Relaxed structures from a DFT study of F at the Σ11 (332)[1-10] symmetric tilt grain boundary in fcc Cu

They can include metastable forms and reference structures, such as a clean host or a free molecule. Learned potentials proposed many of the starting structures, and made any amorphous part.

A periodic cell (247 Cu and 1 F atoms), relaxed in r2SCAN with the first 40 atoms held:
248
Lattice="10.1135 0 0 5.0567 11.8591 0 0 0 24.1077" pbc="T T T"
Cu 1.264 0.145 0.593
Cu 3.793 0.145 0.593
Cu 6.321 0.145 0.593
Cu 8.849 0.145 0.593
Cu 2.528 2.314 0.646
Cu 5.057 2.314 0.646
Cu 7.585 2.314 0.646
Cu 10.113 2.314 0.646
Cu 3.793 4.415 1.07
Cu 6.321 4.415 1.07
Cu 8.849 4.415 1.07
Cu 11.377 4.415 1.07
Cu 5.057 6.715 1.414
Cu 7.585 6.715 1.414
Cu 10.113 6.715 1.414
Cu 12.641 6.715 1.414
Cu 6.321 8.959 1.498
Cu 8.849 8.959 1.498
Cu 11.377 8.959 1.498
Cu 13.906 8.959 1.498
Cu 3.793 3.03 22.609
Cu 6.321 3.03 22.609
Cu 8.849 3.03 22.609
Cu 11.377 3.03 22.609
Cu 2.528 0.786 22.694
Cu 5.057 0.786 22.694
Cu 7.585 0.786 22.694
Cu 10.113 0.786 22.694
Cu 6.321 10.344 23.037
Cu 8.849 10.344 23.037
Cu 11.377 10.344 23.037
Cu 13.906 10.344 23.037
Cu 3.793 6.074 23.515
Cu 6.321 6.074 23.515
Cu 8.849 6.074 23.515
Cu 11.377 6.074 23.515
Cu 5.057 8.244 23.462
Cu 7.585 8.244 23.462
Cu 10.113 8.244 23.462
Cu 12.641 8.244 23.462
Cu 5.057 10.949 2.363
Cu 7.584 10.948 2.361
Cu 10.114 10.949 2.36
Cu 12.643 10.948 2.361
Cu 1.262 1.315 2.692
Cu 3.791 1.313 2.693
Cu 6.321 1.313 2.693
Cu 8.849 1.313 2.693
Cu 2.527 3.456 2.987
Cu 5.055 3.455 2.986
Cu 7.584 3.456 2.986
Cu 10.112 3.457 2.988
Cu 3.791 5.654 3.299
Cu 6.32 5.654 3.298
Cu 8.848 5.654 3.298
Cu 11.376 5.651 3.292
Cu 5.056 7.884 3.579
Cu 7.583 7.885 3.577
Cu 10.111 7.886 3.576
Cu 12.641 7.886 3.577
Cu 6.319 9.938 4.185
Cu 8.846 9.94 4.179
Cu 11.377 9.94 4.18
Cu 13.907 9.94 4.185
Cu 2.522 0.24 4.602
Cu 5.056 0.239 4.603
Cu 7.586 0.24 4.604
Cu 10.114 0.239 4.606
Cu 1.262 2.418 4.918
Cu 3.79 2.417 4.919
Cu 6.319 2.418 4.918
Cu 8.847 2.418 4.919
Cu 2.527 4.599 5.215
Cu 5.055 4.598 5.214
Cu 7.584 4.599 5.215
Cu 10.112 4.601 5.218
Cu 3.792 6.791 5.526
Cu 6.32 6.789 5.522
Cu 8.847 6.791 5.523
Cu 11.376 6.787 5.505
Cu 5.057 8.897 6.032
Cu 7.584 8.898 6.027
Cu 10.11 8.905 6.016
Cu 12.646 8.905 6.021
Cu 6.317 11.016 6.525
Cu 8.839 11.028 6.501
Cu 11.382 11.025 6.51
Cu 13.91 11.022 6.518
Cu 2.525 1.35 6.838
Cu 5.056 1.353 6.839
Cu 7.585 1.353 6.839
Cu 10.11 1.351 6.838
Cu 3.792 3.533 7.139
Cu 6.321 3.532 7.137
Cu 8.849 3.534 7.138
Cu 11.378 3.529 7.138
Cu 2.526 5.713 7.443
Cu 5.056 5.714 7.445
Cu 7.585 5.716 7.445
Cu 10.114 5.716 7.448
Cu 11.378 7.857 7.832
Cu 3.781 7.871 7.885
Cu 6.321 7.859 7.877
Cu 8.861 7.873 7.882
Cu 10.113 9.958 8.405
Cu 5.048 9.921 8.462
Cu 7.582 9.929 8.45
Cu 12.634 9.925 8.451
Cu 1.253 0.288 8.748
Cu 3.784 0.293 8.742
Cu 6.326 0.283 8.748
Cu 8.843 0.289 8.75
Cu 2.527 2.48 9.073
Cu 5.058 2.484 9.074
Cu 7.585 2.49 9.072
Cu 10.11 2.482 9.07
Cu 3.791 4.625 9.361
Cu 6.318 4.636 9.357
Cu 8.85 4.632 9.363
Cu 11.379 4.622 9.359
Cu 7.592 6.847 9.707
Cu 10.131 6.816 9.685
Cu 12.636 6.843 9.687
Cu 5.047 6.853 9.705
Cu 6.324 8.848 10.531
Cu 3.789 8.854 10.528
Cu 8.81 8.91 10.451
Cu 5.044 11.078 10.631
Cu 7.575 11.087 10.628
Cu 10.106 11.132 10.611
Cu 12.639 11.079 10.628
Cu 1.262 1.502 10.986
Cu 3.79 1.512 10.999
Cu 6.324 1.506 10.993
Cu 8.852 1.512 10.99
F 10.795 8.418 11.024
Cu 2.534 3.591 11.415
Cu 5.056 3.611 11.408
Cu 7.577 3.602 11.407
Cu 10.108 3.594 11.413
Cu 11.387 5.712 11.484
Cu 3.78 5.782 11.465
Cu 6.319 5.779 11.466
Cu 8.845 5.756 11.478
Cu 6.316 11.688 12.639
Cu 8.849 11.675 12.636
Cu 11.376 11.68 12.636
Cu 13.897 11.693 12.64
Cu 5.051 9.523 12.683
Cu 7.585 9.508 12.682
Cu 12.66 9.535 12.732
Cu 10.102 9.526 12.768
Cu 3.785 7.432 13.129
Cu 6.307 7.428 13.136
Cu 8.816 7.391 13.186
Cu 11.383 7.367 13.205
Cu 6.317 2.882 13.547
Cu 2.535 5.124 13.483
Cu 5.053 5.132 13.47
Cu 7.573 5.121 13.477
Cu 10.103 5.126 13.484
Cu 1.262 2.891 13.562
Cu 3.793 2.886 13.555
Cu 8.845 2.884 13.553
Cu 2.528 0.895 14.405
Cu 5.053 0.898 14.407
Cu 7.58 0.899 14.412
Cu 10.11 0.897 14.409
Cu 6.317 10.536 14.745
Cu 8.844 10.532 14.748
Cu 11.375 10.538 14.754
Cu 13.908 10.545 14.758
Cu 5.052 8.398 15.045
Cu 7.573 8.399 15.055
Cu 10.107 8.387 15.06
Cu 12.641 8.397 15.053
Cu 3.792 6.197 15.362
Cu 6.317 6.196 15.359
Cu 8.842 6.182 15.381
Cu 11.374 6.177 15.386
Cu 2.529 3.961 15.642
Cu 5.056 3.965 15.635
Cu 7.583 3.959 15.64
Cu 10.111 3.956 15.643
Cu 1.264 1.906 16.235
Cu 3.79 1.909 16.233
Cu 6.317 1.908 16.235
Cu 8.848 1.907 16.238
Cu 5.057 11.62 16.667
Cu 7.586 11.616 16.66
Cu 10.111 11.619 16.665
Cu 12.639 11.618 16.666
Cu 6.318 9.444 16.979
Cu 8.847 9.441 16.98
Cu 11.376 9.441 16.981
Cu 13.905 9.441 16.978
Cu 5.054 7.26 17.272
Cu 7.582 7.259 17.275
Cu 10.111 7.257 17.282
Cu 12.64 7.258 17.276
Cu 3.793 5.065 17.582
Cu 6.32 5.065 17.58
Cu 8.849 5.059 17.591
Cu 11.377 5.059 17.592
Cu 10.112 2.949 18.084
Cu 2.527 2.95 18.081
Cu 5.054 2.952 18.079
Cu 7.582 2.951 18.081
Cu 1.262 0.841 18.584
Cu 3.789 0.843 18.585
Cu 6.316 0.843 18.586
Cu 8.845 0.842 18.586
Cu 5.054 10.512 18.899
Cu 7.583 10.513 18.898
Cu 10.111 10.513 18.898
Cu 12.64 10.512 18.899
Cu 3.789 8.331 19.194
Cu 6.318 8.332 19.192
Cu 8.846 8.331 19.195
Cu 11.375 8.331 19.196
Cu 10.112 6.149 19.504
Cu 12.64 6.15 19.501
Cu 5.054 6.15 19.498
Cu 7.583 6.15 19.5
Cu 3.791 3.996 19.924
Cu 6.319 3.997 19.923
Cu 8.847 3.994 19.927
Cu 11.376 3.994 19.928
Cu 2.527 1.944 20.528
Cu 5.054 1.945 20.528
Cu 7.582 1.944 20.527
Cu 10.111 1.942 20.527
Cu 6.32 11.575 20.811
Cu 8.849 11.576 20.811
Cu 11.377 11.575 20.811
Cu 13.905 11.575 20.812
Cu 5.057 9.376 21.124
Cu 7.584 9.376 21.124
Cu 10.113 9.376 21.125
Cu 12.641 9.376 21.125
Cu 3.792 7.233 21.413
Cu 6.321 7.233 21.413
Cu 8.85 7.233 21.414
Cu 11.378 7.234 21.414
Cu 2.529 5.014 21.747
Cu 5.057 5.013 21.746
Cu 7.585 5.014 21.746
Cu 10.113 5.013 21.747

A periodic cell (247 Cu and 1 F atoms), relaxed in r2SCAN with the first 40 atoms held:
248
Lattice="10.1135 0 0 5.0567 11.8591 0 0 0 24.1077" pbc="T T T"
Cu 1.264 0.145 0.593
Cu 3.793 0.145 0.593
Cu 6.321 0.145 0.593
Cu 8.849 0.145 0.593
Cu 2.528 2.314 0.646
Cu 5.057 2.314 0.646
Cu 7.585 2.314 0.646
Cu 10.113 2.314 0.646
Cu 3.793 4.415 1.07
Cu 6.321 4.415 1.07
Cu 8.849 4.415 1.07
Cu 11.377 4.415 1.07
Cu 5.057 6.715 1.414
Cu 7.585 6.715 1.414
Cu 10.113 6.715 1.414
Cu 12.641 6.715 1.414
Cu 6.321 8.959 1.498
Cu 8.849 8.959 1.498
Cu 11.377 8.959 1.498
Cu 13.906 8.959 1.498
Cu 3.793 3.03 22.609
Cu 6.321 3.03 22.609
Cu 8.849 3.03 22.609
Cu 11.377 3.03 22.609
Cu 2.528 0.786 22.694
Cu 5.057 0.786 22.694
Cu 7.585 0.786 22.694
Cu 10.113 0.786 22.694
Cu 6.321 10.344 23.037
Cu 8.849 10.344 23.037
Cu 11.377 10.344 23.037
Cu 13.906 10.344 23.037
Cu 3.793 6.074 23.515
Cu 6.321 6.074 23.515
Cu 8.849 6.074 23.515
Cu 11.377 6.074 23.515
Cu 5.057 8.244 23.462
Cu 7.585 8.244 23.462
Cu 10.113 8.244 23.462
Cu 12.641 8.244 23.462
Cu 5.056 10.943 2.363
Cu 7.585 10.943 2.362
Cu 10.113 10.945 2.363
Cu 12.641 10.944 2.362
Cu 1.262 1.304 2.699
Cu 3.792 1.305 2.695
Cu 6.319 1.305 2.695
Cu 8.848 1.304 2.699
Cu 2.526 3.447 2.986
Cu 5.056 3.449 2.983
Cu 7.585 3.447 2.985
Cu 10.112 3.448 2.986
Cu 8.849 5.649 3.295
Cu 11.377 5.649 3.295
Cu 3.793 5.651 3.295
Cu 6.318 5.65 3.294
Cu 5.056 7.882 3.58
Cu 7.583 7.882 3.576
Cu 10.114 7.881 3.575
Cu 12.644 7.883 3.576
Cu 6.32 9.934 4.188
Cu 8.848 9.93 4.184
Cu 11.376 9.931 4.185
Cu 13.904 9.934 4.19
Cu 2.528 0.224 4.611
Cu 5.054 0.223 4.612
Cu 7.58 0.225 4.611
Cu 10.111 0.224 4.614
Cu 1.26 2.402 4.922
Cu 3.792 2.403 4.917
Cu 6.318 2.403 4.916
Cu 8.85 2.402 4.921
Cu 2.534 4.593 5.201
Cu 5.056 4.586 5.212
Cu 7.577 4.594 5.199
Cu 10.113 4.591 5.209
Cu 3.793 6.782 5.521
Cu 6.319 6.782 5.521
Cu 8.847 6.785 5.512
Cu 11.38 6.785 5.514
Cu 5.056 8.894 6.031
Cu 7.582 8.893 6.029
Cu 10.112 8.888 6.024
Cu 12.642 8.892 6.029
Cu 6.318 11.006 6.534
Cu 8.848 11 6.529
Cu 11.376 11 6.531
Cu 13.906 11.006 6.535
Cu 2.518 1.336 6.841
Cu 5.056 1.333 6.837
Cu 7.593 1.335 6.842
Cu 10.112 1.345 6.86
Cu 3.793 3.518 7.132
Cu 6.323 3.517 7.133
Cu 8.84 3.522 7.109
Cu 11.388 3.521 7.109
Cu 2.53 5.699 7.434
Cu 5.056 5.695 7.442
Cu 7.584 5.699 7.433
Cu 10.113 5.695 7.43
Cu 3.792 7.848 7.871
Cu 6.319 7.847 7.87
Cu 8.851 7.845 7.866
Cu 11.373 7.846 7.866
Cu 5.054 9.899 8.478
Cu 7.588 9.89 8.475
Cu 10.111 9.902 8.473
Cu 12.633 9.889 8.476
Cu 1.266 0.258 8.744
Cu 8.842 0.256 8.746
Cu 3.788 0.271 8.751
Cu 6.32 0.271 8.752
Cu 2.555 2.464 9.05
Cu 5.056 2.472 9.067
Cu 7.559 2.464 9.051
Cu 8.807 4.646 9.333
Cu 11.417 4.649 9.332
Cu 3.794 4.61 9.366
Cu 6.316 4.61 9.365
F 10.121 2.832 9.468
Cu 5.054 6.832 9.692
Cu 7.582 6.838 9.695
Cu 10.11 6.831 9.692
Cu 12.639 6.839 9.697
Cu 3.789 8.819 10.563
Cu 6.316 8.818 10.563
Cu 8.845 8.827 10.557
Cu 11.373 8.827 10.557
Cu 5.054 11.076 10.632
Cu 7.579 11.068 10.635
Cu 10.111 11.071 10.636
Cu 12.642 11.068 10.635
Cu 1.274 1.49 10.966
Cu 3.79 1.51 10.979
Cu 6.322 1.51 10.98
Cu 8.839 1.492 10.966
Cu 2.532 3.6 11.427
Cu 5.055 3.606 11.427
Cu 7.578 3.599 11.427
Cu 3.79 5.778 11.466
Cu 6.317 5.777 11.466
Cu 8.847 5.76 11.462
Cu 11.373 5.76 11.461
Cu 10.111 3.602 11.566
Cu 6.317 11.719 12.638
Cu 8.851 11.708 12.642
Cu 11.372 11.707 12.642
Cu 13.906 11.719 12.638
Cu 5.054 9.547 12.697
Cu 7.583 9.547 12.698
Cu 10.112 9.54 12.698
Cu 12.64 9.547 12.699
Cu 3.789 7.447 13.12
Cu 6.318 7.447 13.12
Cu 8.843 7.442 13.113
Cu 11.378 7.442 13.113
Cu 5.053 5.15 13.475
Cu 2.529 5.15 13.475
Cu 7.578 5.151 13.475
Cu 10.11 5.168 13.492
Cu 1.273 2.907 13.605
Cu 3.795 2.909 13.582
Cu 6.315 2.91 13.581
Cu 8.837 2.908 13.606
Cu 2.531 0.904 14.418
Cu 5.055 0.911 14.412
Cu 7.58 0.905 14.417
Cu 10.112 0.906 14.418
Cu 6.32 10.556 14.745
Cu 8.85 10.553 14.75
Cu 11.376 10.552 14.75
Cu 13.904 10.554 14.745
Cu 5.055 8.411 15.037
Cu 7.584 8.412 15.037
Cu 10.112 8.409 15.033
Cu 12.64 8.411 15.037
Cu 3.791 6.218 15.356
Cu 6.317 6.219 15.356
Cu 8.844 6.219 15.358
Cu 11.377 6.218 15.358
Cu 2.527 3.991 15.646
Cu 5.055 3.991 15.647
Cu 7.584 3.991 15.646
Cu 10.113 3.992 15.656
Cu 1.264 1.929 16.235
Cu 3.792 1.93 16.236
Cu 6.319 1.93 16.235
Cu 8.848 1.929 16.234
Cu 5.057 11.635 16.668
Cu 7.585 11.635 16.668
Cu 10.113 11.637 16.664
Cu 12.642 11.634 16.668
Cu 6.32 9.456 16.969
Cu 8.85 9.454 16.971
Cu 11.377 9.454 16.971
Cu 13.906 9.456 16.97
Cu 5.054 7.276 17.27
Cu 7.583 7.275 17.269
Cu 10.111 7.275 17.268
Cu 12.64 7.275 17.269
Cu 3.791 5.083 17.582
Cu 6.321 5.084 17.582
Cu 8.848 5.085 17.585
Cu 11.377 5.084 17.585
Cu 2.527 2.968 18.081
Cu 5.055 2.969 18.081
Cu 7.584 2.968 18.08
Cu 10.112 2.968 18.082
Cu 1.262 0.858 18.586
Cu 3.791 0.858 18.586
Cu 6.319 0.858 18.586
Cu 8.848 0.858 18.586
Cu 5.056 10.524 18.896
Cu 7.585 10.523 18.895
Cu 10.113 10.525 18.893
Cu 12.642 10.523 18.895
Cu 3.79 8.343 19.189
Cu 6.319 8.342 19.188
Cu 8.846 8.342 19.19
Cu 11.375 8.342 19.19
Cu 5.054 6.162 19.498
Cu 7.582 6.163 19.5
Cu 10.111 6.163 19.5
Cu 12.64 6.163 19.5
Cu 3.791 4.008 19.923
Cu 6.32 4.008 19.923
Cu 8.848 4.007 19.924
Cu 11.377 4.007 19.924
Cu 2.527 1.954 20.529
Cu 5.056 1.954 20.53
Cu 7.584 1.954 20.529
Cu 10.112 1.954 20.53
Cu 6.321 11.583 20.809
Cu 8.85 11.583 20.809
Cu 11.378 11.582 20.809
Cu 13.906 11.582 20.81
Cu 5.056 9.382 21.122
Cu 7.584 9.382 21.122
Cu 10.112 9.383 21.121
Cu 12.641 9.383 21.122
Cu 3.792 7.239 21.413
Cu 6.32 7.24 21.413
Cu 8.849 7.24 21.414
Cu 11.377 7.24 21.414
Cu 2.528 5.018 21.746
Cu 5.057 5.017 21.745
Cu 7.585 5.017 21.746
Cu 10.113 5.017 21.746

A slab (248 Cu and 1 F atoms), relaxed in r2SCAN with the first 40 atoms held:
249
Lattice="10.1135 0 0 5.0567 11.8591 0 0 0 36.2" pbc="T T F"
Cu 3.795 3.041 16.538
Cu 6.323 3.041 16.538
Cu 8.852 3.041 16.538
Cu 11.379 3.041 16.538
Cu 2.531 0.816 16.65
Cu 5.059 0.816 16.65
Cu 7.587 0.816 16.65
Cu 10.115 0.816 16.65
Cu 6.323 10.397 17.02
Cu 8.852 10.397 17.02
Cu 11.379 10.397 17.02
Cu 13.908 10.397 17.02
Cu 3.795 6.149 17.54
Cu 6.323 6.149 17.54
Cu 8.852 6.149 17.54
Cu 11.379 6.149 17.54
Cu 5.059 8.313 17.496
Cu 7.587 8.313 17.496
Cu 10.115 8.313 17.496
Cu 12.644 8.313 17.496
Cu 1.266 0.22 18.663
Cu 3.795 0.22 18.663
Cu 6.323 0.22 18.663
Cu 8.852 0.22 18.663
Cu 2.531 2.384 18.707
Cu 5.059 2.384 18.707
Cu 7.587 2.384 18.707
Cu 10.115 2.384 18.707
Cu 3.795 4.467 19.183
Cu 6.323 4.467 19.183
Cu 8.852 4.467 19.183
Cu 11.379 4.467 19.183
Cu 5.059 6.745 19.553
Cu 7.587 6.745 19.553
Cu 10.115 6.745 19.553
Cu 12.644 6.745 19.553
Cu 6.323 8.971 19.665
Cu 8.852 8.971 19.665
Cu 11.379 8.971 19.665
Cu 13.908 8.971 19.665
Cu 6.319 11.565 6.494
Cu 8.847 11.565 6.494
Cu 11.376 11.565 6.494
Cu 13.904 11.565 6.494
Cu 5.055 9.45 6.795
Cu 7.583 9.45 6.795
Cu 10.112 9.45 6.795
Cu 12.64 9.45 6.795
Cu 3.791 7.313 7.145
Cu 6.319 7.313 7.145
Cu 8.848 7.313 7.145
Cu 11.376 7.313 7.145
Cu 2.527 5.167 7.497
Cu 5.055 5.167 7.497
Cu 7.583 5.167 7.497
Cu 10.112 5.167 7.497
Cu 3.792 3.022 7.848
Cu 6.32 3.022 7.848
Cu 8.848 3.022 7.848
Cu 11.377 3.022 7.849
Cu 2.527 0.908 8.237
Cu 5.056 0.908 8.237
Cu 7.584 0.908 8.237
Cu 10.112 0.908 8.237
Cu 6.32 10.576 8.699
Cu 8.849 10.576 8.699
Cu 11.377 10.576 8.699
Cu 13.906 10.576 8.699
Cu 5.057 8.392 9.037
Cu 7.585 8.392 9.037
Cu 10.114 8.392 9.037
Cu 12.642 8.392 9.037
Cu 3.792 6.221 9.391
Cu 6.321 6.221 9.391
Cu 8.849 6.221 9.391
Cu 11.377 6.22 9.391
Cu 2.53 4.054 9.753
Cu 5.058 4.054 9.753
Cu 7.586 4.053 9.754
Cu 10.114 4.053 9.753
Cu 1.266 1.912 10.166
Cu 3.794 1.912 10.166
Cu 6.323 1.912 10.166
Cu 8.851 1.912 10.166
Cu 5.059 11.651 10.59
Cu 7.588 11.651 10.59
Cu 10.116 11.651 10.589
Cu 12.645 11.651 10.59
Cu 6.324 9.475 10.935
Cu 8.852 9.475 10.935
Cu 11.381 9.475 10.935
Cu 13.909 9.475 10.935
Cu 5.059 7.299 11.286
Cu 7.588 7.299 11.286
Cu 10.116 7.299 11.286
Cu 12.645 7.299 11.286
Cu 3.795 5.127 11.653
Cu 6.324 5.127 11.653
Cu 8.852 5.127 11.653
Cu 11.381 5.127 11.653
Cu 2.53 2.977 12.061
Cu 5.058 2.977 12.062
Cu 7.586 2.977 12.062
Cu 10.115 2.977 12.062
Cu 1.264 0.862 12.523
Cu 3.792 0.862 12.522
Cu 6.321 0.862 12.522
Cu 8.849 0.862 12.523
Cu 7.585 10.547 12.85
Cu 10.113 10.547 12.849
Cu 12.641 10.547 12.85
Cu 5.056 10.547 12.85
Cu 3.791 8.379 13.186
Cu 6.32 8.379 13.186
Cu 8.848 8.379 13.187
Cu 11.376 8.379 13.187
Cu 5.056 6.208 13.545
Cu 7.585 6.208 13.545
Cu 10.113 6.208 13.544
Cu 12.641 6.208 13.545
Cu 3.793 4.03 13.944
Cu 6.322 4.03 13.944
Cu 8.85 4.03 13.944
Cu 11.378 4.03 13.944
Cu 2.529 1.957 14.467
Cu 5.057 1.957 14.467
Cu 7.586 1.957 14.467
Cu 10.114 1.957 14.467
Cu 6.323 11.606 14.766
Cu 8.851 11.606 14.766
Cu 11.379 11.606 14.766
Cu 13.907 11.606 14.766
Cu 5.058 9.428 15.109
Cu 7.587 9.428 15.109
Cu 10.115 9.428 15.109
Cu 12.643 9.428 15.108
Cu 3.795 7.301 15.439
Cu 6.323 7.301 15.439
Cu 8.852 7.301 15.439
Cu 11.38 7.301 15.439
Cu 2.53 5.069 15.775
Cu 5.059 5.069 15.775
Cu 7.587 5.069 15.775
Cu 10.116 5.069 15.775
Cu 5.059 11 20.429
Cu 7.587 10.998 20.427
Cu 10.115 10.998 20.426
Cu 12.644 10.998 20.427
Cu 1.266 1.372 20.766
Cu 3.794 1.371 20.764
Cu 6.323 1.371 20.764
Cu 8.851 1.372 20.765
Cu 2.529 3.498 21.093
Cu 5.058 3.498 21.094
Cu 7.587 3.498 21.093
Cu 10.115 3.498 21.094
Cu 3.794 5.676 21.437
Cu 6.322 5.676 21.436
Cu 8.851 5.676 21.438
Cu 11.379 5.676 21.437
Cu 5.058 7.886 21.733
Cu 7.586 7.885 21.736
Cu 10.115 7.885 21.737
Cu 12.643 7.885 21.737
Cu 6.321 9.96 22.258
Cu 8.85 9.96 22.256
Cu 11.378 9.96 22.256
Cu 13.907 9.96 22.258
Cu 2.527 0.278 22.657
Cu 5.056 0.278 22.656
Cu 7.585 0.279 22.657
Cu 10.113 0.281 22.66
Cu 3.791 2.45 23.016
Cu 6.321 2.45 23.016
Cu 1.263 2.452 23.02
Cu 8.849 2.452 23.021
Cu 2.527 4.616 23.351
Cu 5.056 4.617 23.353
Cu 7.586 4.617 23.351
Cu 10.113 4.616 23.355
Cu 3.794 6.791 23.679
Cu 6.321 6.791 23.679
Cu 8.851 6.789 23.683
Cu 11.377 6.789 23.683
Cu 5.058 8.904 24.142
Cu 7.587 8.906 24.139
Cu 10.115 8.906 24.139
Cu 12.643 8.905 24.139
Cu 6.323 11.057 24.547
Cu 8.852 11.056 24.547
Cu 11.381 11.056 24.547
Cu 13.91 11.057 24.547
Cu 2.53 1.37 24.915
Cu 5.06 1.369 24.913
Cu 7.589 1.37 24.915
Cu 10.117 1.375 24.921
Cu 3.794 3.545 25.267
Cu 6.326 3.545 25.267
Cu 8.851 3.554 25.281
Cu 11.382 3.554 25.281
Cu 2.531 5.716 25.611
Cu 5.06 5.721 25.612
Cu 7.588 5.716 25.611
Cu 10.117 5.712 25.62
Cu 3.79 7.838 26.037
Cu 6.327 7.838 26.037
Cu 8.849 7.839 26.034
Cu 11.382 7.838 26.034
Cu 5.058 9.98 26.446
Cu 7.585 9.983 26.444
Cu 10.115 9.981 26.443
Cu 12.644 9.983 26.444
Cu 1.263 0.291 26.809
Cu 3.792 0.289 26.809
Cu 6.321 0.289 26.809
Cu 8.85 0.291 26.809
Cu 2.528 2.463 27.162
Cu 5.057 2.459 27.163
Cu 7.587 2.463 27.162
Cu 10.114 2.472 27.165
Cu 3.795 4.643 27.499
Cu 6.318 4.643 27.499
Cu 8.844 4.67 27.549
Cu 11.382 4.67 27.549
Cu 10.112 6.828 27.945
Cu 5.056 6.838 27.954
Cu 7.59 6.822 27.972
Cu 12.635 6.823 27.972
Cu 6.322 8.945 28.349
Cu 8.848 8.947 28.342
Cu 11.377 8.947 28.341
Cu 13.903 8.945 28.349
Cu 5.055 11.09 28.701
Cu 7.582 11.091 28.699
Cu 10.112 11.091 28.7
Cu 12.642 11.091 28.7
Cu 1.265 1.378 29.055
Cu 3.79 1.379 29.053
Cu 6.321 1.379 29.053
Cu 8.846 1.378 29.055
Cu 2.53 3.523 29.395
Cu 5.055 3.508 29.405
Cu 7.581 3.523 29.395
Cu 10.112 3.5 29.381
Cu 3.805 5.629 29.698
Cu 6.305 5.629 29.698
Cu 8.806 5.68 29.807
Cu 11.418 5.68 29.808
F 10.111 6.022 31.19
